{"formula": "clean RuAl(110)", "case": "ordered monolayer of C6H6O (R-OH → RO* + ½ H2, R = phenyl), 3.99 molecules per nm², 2 per cell", "xc": "rev-vdW-DF2", "remark": "this kind of calculation missed its lab check; r2SCAN+rVV10's magnetism here may be an artefact; such tilts were far too large", "average cant angle of the tails, measured from the surface normal [deg]": 48}
{"formula": "uncovered (111) face of aluminum", "case": "F atom (bonded to C; F-C 1.38 Å; one of 4 alike) of intact adsorbed hexafluorobutadiene, coverage 0.91 per nm²", "xc": "r2SCAN ΔSCF on r2SCAN+rVV10 geometries", "remark": "not checked against measurements; at best metastable, as a reacted form is lower", "ΔE_B(F 1s) + Φ(adsorbate-free surface), relative to gaseous C4F6 F bonded to C at 1.31 Å [eV]": -4.87, "initial-state part of the F 1s shift (relative to F bonded to C in gaseous C4F6, F-C 1.31 Å, after adding the adsorbate-free surface's work function) [eV]": -2.27, "final-state (screening) part of the F 1s shift (relative to F bonded to C in gaseous C4F6, F-C 1.31 Å, after adding the adsorbate-free surface's work function) [eV]": -2.60}
{"formula": "amorphous oxide of In and Zn in the atomic ratio 2:1", "case": "O atom (bonded to 3 In; to 3 In and 1 Zn without the defect; 3.60 Å from the defect) at two interstitial H from a split H2 (charge 0; as one H on metal and a hydroxyl; the metals nearest to either H are Zn at 1.6 Å, Zn at 1.7 Å, In at 2.6 Å, Zn at 2.6 Å and In at 2.6 Å)", "xc": "LAK on r2SCAN geometries", "remark": "such values missed their lab check; a learned potential made the glass", "¹⁷O quadrupole coupling C_Q (eQV_zz/h) [MHz]": 3.90}
{"formula": "β-Si3N4(0001) surface with 6.0 Si-H and 6.0 NH groups per nm²", "case": "etch step (*N)2(*NH)SiH + HCl(g) → (*N)(*NH)SiHCl + *NH (HCl breaking the Si-N back bond (to *N)), 1.50 nm² cell", "xc": "transition-state theory on HSE06-D3(BJ)//r2SCAN+rVV10 with a ωB97M-V cluster correction", "remark": "r2SCAN+rVV10 missed its lab check on barriers", "log₁₀[r(1 Torr, 25 °C)/s⁻¹] for reaction from the gas phase (r per free site)": -15.2, "log₁₀[r(1 Torr, 250 °C)/s⁻¹] for reaction from the gas phase (r per free site)": -7.6, "log₁₀[r(1 Torr, 600 °C)/s⁻¹] for reaction from the gas phase (r per free site)": -3.6, "log10 of the rate constant in s⁻¹ for reaction from the adsorbed state at 25 °C": -9.8, "log10 of the rate constant in s⁻¹ for reaction from the adsorbed state at 250 °C": -0.5, "log10 of the rate constant in s⁻¹ for reaction from the adsorbed state at 600 °C": 4.4}
{"formula": "tetragonal diplatinum silicide", "sg": "I4/mmm", "case": "freestanding 1.32 nm (101) film, 12 atomic layers, both faces Pt-terminated and cut 0.82 Å above the next Si layer", "xc": "r²SCAN", "relaxed interlayer distance between layers 1 and 2 from the top [Å]": 0.511, "relaxed interlayer distance between layers 2 and 3 from the top [Å]": 0.922, "relaxed interlayer distance between layers 3 and 4 from the top [Å]": 1.603}
{"formula": "the aqueous cleavage of the Ge-O bond of Ge(OH)-OGeOH (a cluster model of GeO) by HCl", "case": "3 further explicit waters, etchant at 1 mol/L, its parts already together, associative path", "xc": "PBE0-D3(BJ)/SMD//B3LYP-D4", "remark": "this method missed its lab check; no saddle was found, so a constrained structure stands in for it", "ΔG‡(TS1) vs. separated reactants (Ge–O formation, 25 °C) [kJ/mol]": 13.2}
{"formula": "gas-phase dissociative electron attachment e⁻ + Y(NEtMe)2(OH) → Y(NEtMe)(OH)⁻ + NEtMe", "xc": "B2GP-PLYP-D3(BJ)//ωB97X-D3(BJ)", "remark": "not checked against measurements", "0 K thermochemical limit for the reaction [eV]": 2.84}
{"formula": "CH3C(CH3)NCCH3 on Al-terminated Ni2Al3(10-11)", "xc": "rev-vdW-DF2", "Bader charge on the adsorbate (net) [e]": -1.62, "change in work function due to adsorption of one adsorbate per 1.21 nm² [eV]": -0.25, "ω_max of the adsorbate (harmonic) [1/cm]": 3026}
{"formula": "(001)-(2×1) surface of Si, clean away from the reaction site", "case": "reaction SiHCl2* → SiCl2* + H* (decomposition of an adsorbed fragment; the group's H moves to a surface Si atom that is three or more bonds from its site, and its Si atom bonds to a surface Si atom that is bonded to its site) at neighbouring atoms of two dimers in one row (Si-SiHCl2 and Si-H), 2.36 nm² cell", "xc": "r2SCAN+rVV10", "remark": "the reference surface isn't in its lowest form; the reference surface relaxed to a lower form", "d(H–Si) at the TS (bond formed) [Å]": 1.85, "d(Si–Si) at the TS (bond formed) [Å]": 2.60, "d(Si–H) at the TS (bond cleaved) [Å]": 1.80, "lower bound on the TS imaginary frequency [1/cm]": 623}
{"formula": "amorphous-phase SiO2, θ(F) = 4.1 nm⁻²", "case": "ligand transfer F* + GeCl4 → Cl* + GeFCl3, which hands Cl to a top Si atom (originally bonded to 3 O and 1 F), 1.45 nm² cell", "xc": "r2SCAN+rVV10", "remark": "not checked against measurements; one patch of a glass that a learned potential made; the surface is metastable, as it has a lower form", "adsorption energy before reaction (negative if bound) [eV]": -0.55, "energy change of reaction, separated reactants to products after desorption [eV]": 0.65, "reaction energy from the separated reactants to the adsorbed products, before desorption [eV]": 0.49, "energy of the desorbed gaseous product relative to its adsorbed state [eV]": 0.16}
{"formula": "non-crystalline In–Ga–Zn oxide with [In]:[Ga]:[Zn] = 10:1:1", "case": "In atom (bonded to 5 O at 2.05 to 2.27 Å), defect-free, quenched sample 5", "xc": "r²SCAN", "remark": "such values missed their lab check, which had only other elements; a learned potential made the glass", "QCC C_Q for In-115 [MHz]": -169, "electric field gradient asymmetry parameter": 0.22}
{"formula": "an SnS-type monolayer of SiS", "case": "in a form that is relaxed from a start with the two planes slid opposite ways, and the metals close together between the chalcogens, on the polar form's lattice", "xc": "GGA-PBEsol", "remark": "not checked against measurements; the gap closes away from the polar form, so it's sensitive to the k-mesh; the gap closes, so it's sensitive to the k-mesh", "energy relative to the polar phase [meV per 4-atom cell]": -718.83}